Simulation summary

## CoMnO2 [Pna2_1]
r2SCAN+U results
mass density: 4.80 g cm⁻³